crystal & symmetry & system & theory & remark & result \\
\hline
CdGeI4 & Pm, No. 6 & free-standing 2D crystal, 2 layers & PBE+D3(BJ) & - & cleavage energy Ecl 0.2 J/m² \\
ScGaBi2O6 & R3 & - & PBE & - & density 7.809 g/cm^3; average distance from each atom to its closest neighbor 2.075 Å; unit-cell edge length a 5.686 Å; unit-cell parameter c 14.32 Å; mean bond length at the Sc site for 6-fold coordination 2.135 Å; mean bond length at the Ga site for 6-fold coordination 2.046 Å \\
Sn3SSe5 & R3, No. 146 & free-standing 2D crystal, 1 layer & HSE06@PBE & doubtful & EA 5.0 eV \\
fcc Ir & - & point defect V_Ir⁰, 27-atom cell & PBE & - & electronic density of states near the Fermi level (within about 0.4 eV) 1.058 states/eV per atom \\
HfSn2GeO8 & Immm, No. 71 & - & HSE06@PBE & - & calculated widest gap in the density of states around EF 3.218 eV; calculated energy gap between occupied and unoccupied states 3.218 eV \\
Y3ScCu4 & Im-3m, No. 229 & point defect Ca_Sc, 1 in 4 & PBE & - & unit-cell edge length a 6.894 Å; average bond length at the dopant site (8 nearest neighbors) 3.157 Å; ΔV_atom/V_atom 1.454 % \\
CoIr2 & P-3m1, No. 164 & (0001) slab, 12.7 Å film & RPBE & - & E_vac − EF 5.2 eV \\
zinc-blende InAs & F-43m, No. 216 & point defect P_As, 1 in 16 & PBE & - & unit-cell edge length a 6.174 Å; average bond length at the dopant site (4 nearest neighbors) 2.605 Å; ΔV_atom/V_atom -0.716 % \\
ZnSiP2 & P3m1, No. 156 & - & PBE & - & electronic density of states near the Fermi level (within about 0.2 eV) 0.221 states/eV per atom; average vF 3.659 10⁵ m/s \\
Hf2InC MAX phase & - & point defect Sn_In, under +1.5% of biaxial strain in the (0001) plane (on the ordered crystal's own axes), 25% Sn & WC & - & electronic density of states near the Fermi level (within about 0.4 eV) 0.282 states/eV per atom \\
Ti2PtNiGe2 & R3m, No. 160 & - & MACE-MPA-0 (machine-learned potential) & - & elastic tensor component C44 54.03 GPa; νH 0.332; longitudinal sound velocity vl (polycrystalline) 5.224 km/s; S-wave velocity of the polycrystalline material 2.621 km/s; Debye temperature from elastic constants 342.4 K \\
BaSrNiWO6 & F-43m & La substituting for Ba, 1 in 4 & r2SCAN & - & total spin magnetic moment of the cell 7 μ_B; largest local spin magnetic moment μ_spin 1.628 μ_B \\